First-principles data

Ni₂CuSn [Amm2, No. 38] was studied in SCAN (remark: doubtful: it includes the strain energy of another functional's geometry), where its formation energy equals -0.07 eV atom⁻¹.
Within r²SCAN+rVV10, FeSnPb₂O₆ [R3̄, No. 148] (R3̄-ordered, unlike-pair fraction 0%) is found to have a formation energy of -1.49 eV atom⁻¹.